DFT results

DFT-r2SCAN run on Pt4Cu3Sb [R-3m] finished: density ρ = 15.33 g/cm3, E_compound − E_competing phases = 115 meV atom⁻¹, E_coh = 4.74 eV/atom, DOS at E_F = 0.60 per eV per atom
DFT-r2SCAN run on Ti₇MoN₈ [R3̄m] finished: compression modulus = 304 GPa